Sn$_{4}$ZnCo$_{2}$(10-11) surface (space group No. 166), 7.2 Å film by HISS => density of states within about 0.2 eV of the Fermi energy 0.366 states/eV per atom
IrBaGeO$_{6}$ (space group No. 149) by r2SCAN (remark: not the ground state; doubtful) => density of states within about 0.2 eV of the Fermi energy 0.192 states/eV per atom
Mo$_{3}$Ta$_{2}$S$_{5}$Se$_{5}$ (space group No. 8), two-dimensional structure, 2 layers by HISS => density of states within about 0.2 eV of the Fermi energy 0.267 states/eV per atom
VNb$_{5}$(110) surface (space group No. 12), 12.2 Å film by LDA => density of states within about 0.2 eV of the Fermi energy 1.317 states/eV per atom